Calculated properties

We ran r²SCAN on Ag3Sn intermetallic (Fm-3m) (remark: elastically unstable) and found that its density ρ is 9.67 g cm⁻³. Measurements on Ag3Sn (Pmmn) find a density of 9.83 g/cm³ (aged filings).
We ran r2SCAN+U on Ba2YWO6 (barium yttrium tungsten oxide) (C2/m) and found that its density ρ is 7.15 g cm⁻³.
When GaSbS (Cmc21) is calculated with r2SCAN+rVV10 (remark: elastically unstable), the density ρ is 4.87 g cm⁻³.
We ran r²SCAN on YPd2Ga2 (P4/nmm) and found that its density ρ is 7.99 g cm⁻³.
When Li2O2 (Immm) is calculated with r²SCAN, the density ρ is 2.26 g cm⁻³. In experiments on Li2O2 (P63/mmc), the density is 2.31 g/cm³.
We ran r2SCAN+U on Sr10Mg4FeMo5O30 (P-1) and found that its density ρ is 5.35 g cm⁻³.
When Y3MgRu intermetallic (Fmmm) is calculated with r²SCAN (remark: elastically unstable), the density ρ is 4.97 g cm⁻³.
We ran r2SCAN+U on GeVF5 (C2/c) and found that its density ρ is 3.68 g cm⁻³.
When Ba5Ca4 intermetallic (I4/mmm) is calculated with r²SCAN, the density ρ is 2.78 g cm⁻³.
When rhodium orthovanadate (I41md) is calculated with r²SCAN, the density ρ is 5.96 g cm⁻³.
We ran r²SCAN on La2Ni3CuSn4 intermetallic (P-4m2) and found that its density ρ is 8.02 g cm⁻³.
We ran r²SCAN on Y2Co7B3 (P6/mmm) and found that its density ρ is 7.48 g cm⁻³.
When V5P6O24Te (P1) is calculated with r2SCAN+U, the density ρ is 3.61 g cm⁻³.
We ran r2SCAN+U on FeCr4F12 (iron chromium fluoride) (Immm) and found that its density ρ is 3.65 g cm⁻³.
We ran r²SCAN on AlSr2SbS5 (Cmc21) and found that its density ρ is 3.69 g cm⁻³.
When Ba3SrIr2O9 (barium strontium iridium oxide) (C2/c) is calculated with r²SCAN, the density ρ is 7.38 g cm⁻³.